Nb₂C (niobium subcarbide) in P-3m1, In_Nb defect, 1 in 18 / HSE / electronic DOS in a window of about ±0.4 eV centered on the Fermi energy: 0.284 states/eV per atom
Co₂PdNi₂(10-11) in R-3m, 4.4 Å film / TM (remark: doubtful: it includes the strain energy of another functional's geometry) / E_surf: 2.67 J m-2
KRbSn2O3 in R-3m / r2SCAN0 / calculated bandgap: 2.57 eV
Na₂MnSnSe₄ in I-4 / DD-PBE0 / calculated largest energy gap near the Fermi level: 2.066 eV / calculated energy gap between occupied and unoccupied states: 2.066 eV / largest atomic spin magnetic moment: 4.320 μ_B
CsMg2Cd2As3 in Pmmm, Ag substituting for Cd, 1 in 8 / DFT-LDA (remark: doubtful: it includes the strain energy of another functional's geometry) / energy of substitution: 0.75 eV
Pb5SnSe5S in Pm / HSE / ΔHf: -0.56 eV atom⁻¹
Cu3Nb2O8 in P-1, Ca substituting for Cu (site 1 of 2), 1 in 6 / BEEF-vdW (remark: not the ground state; doubtful: it includes the strain energy of another functional's geometry) / energy of substitution: -5.41 eV
Ta₈Pd in I4/mmm / MACE-MPA-0 (machine-learned potential) / volume: 18.0 A^3/atom